DFT results

OsRuReB6 (No. 38) by DFT-r2SCAN -> bulk elastic modulus 339 GPa
GeS2 (P-4m2) by r2SCAN+rVV10 -> bulk elastic modulus 32 GPa [measured: GeS2 (amorphous): bulk modulus 13.5 GPa]
Ti4LaSr3N8 (No. 11) by DFT-r2SCAN -> bulk elastic modulus 136 GPa
Ra2BaCoO6 (No. 2) by r2SCAN+U -> bulk elastic modulus 54 GPa